Calculated properties

crystal & space group & functional & mean atomic volume [Å3/atom] \\
\hline
TiNb2B4 & Immm & r2SCAN meta-GGA & 10.2 \\
Al1 Cu1 Se1 Te1 & #24 & r2SCAN+rVV10 & 24.1 \\
Ca3 O6 Te1 & #14 & r2SCAN meta-GGA & 13.0 \\
Cu2 O5 V1 & #14 & r2SCAN+U+rVV10 & 12.5 \\